LiNb2O4Br3 in Cmm2, #35 / r²SCAN+rVV10 / ρ_calc 4.49 g/cm3 / cohesive energy per atom 5.32 eV/atom
Zn2GaTaN4 in I-4 / r²SCAN / ρ_calc 7.43 g/cm3 / energy relative to competing phases 9 meV per atom / cohesive energy per atom 4.78 eV/atom
Cs2HgPdBr6 in I4/mmm, #139 / r²SCAN+rVV10 / ρ_calc 5.26 g/cm3 / cohesive energy per atom 2.73 eV/atom
Pa14Ni8Cu42Al in P-6, #174 / r²SCAN / ρ_calc 11.01 g/cm3 / energy relative to competing phases 25 meV per atom / cohesive energy per atom 4.63 eV/atom / Fermi-level density of states 0.64 per eV per atom
Ti2AsN in P63/mmc / r²SCAN / ρ_calc 5.98 g/cm3 / cohesive energy per atom 5.69 eV/atom / Fermi-level density of states 0.306 per eV per atom
RbScSe4 in P4/nbm, #125 / r²SCAN+rVV10 / ρ_calc 4.78 g/cm3 / energy relative to competing phases 19 meV per atom / cohesive energy per atom 3.87 eV/atom
HgKr3 in P63/mmc, #194 / r²SCAN+rVV10 / ρ_calc 4.44 g/cm3 / energy relative to competing phases 117 meV per atom / cohesive energy per atom 0.17 eV/atom
NH4GeBr3 in R3m, #160 / r²SCAN+D4 / ρ_calc 3.08 g/cm3 / energy relative to competing phases 12 meV per atom
PtCu3 in Pm-3m, #221 / r²SCAN / ρ_calc 12.75 g/cm3 / energy relative to competing phases -21 meV per atom / Fermi-level density of states 0.39 per eV per atom
Sr2Ni5Si3 in P21/m, #11 / r²SCAN+rVV10 / ρ_calc 5.43 g/cm3 / energy relative to competing phases 62 meV per atom / cohesive energy per atom 4.78 eV/atom / Fermi-level density of states 0.46 per eV per atom
Sc2Tc in I4/mmm, #139 / r²SCAN / ρ_calc 5.17 g/cm3 / energy relative to competing phases 9 meV per atom / Fermi-level density of states 1.01 per eV per atom
TbHg in Pm-3m, #221 / r²SCAN / ρ_calc 11.72 g/cm3 / energy relative to competing phases -48 meV per atom / Fermi-level density of states 0.79 per eV per atom
NaZn3ScS5 in R3m, #160 / r²SCAN / ρ_calc 3.54 g/cm3 / energy relative to competing phases 32 meV per atom / cohesive energy per atom 3.79 eV/atom
CaMn2Bi2 in P21/m, #11 / r²SCAN / ρ_calc 7.12 g/cm3 / energy relative to competing phases 33 meV per atom / cohesive energy per atom 3.01 eV/atom
Sc2PS in R-3m, #166 / r²SCAN / ρ_calc 3.47 g/cm3 / energy relative to competing phases -4 meV per atom / cohesive energy per atom 5.56 eV/atom / Fermi-level density of states 0.37 per eV per atom
TiNbPS in P3m1, #156 / r²SCAN / ρ_calc 5.46 g/cm3 / energy relative to competing phases 67 meV per atom / cohesive energy per atom 5.68 eV/atom / Fermi-level density of states 0.21 per eV per atom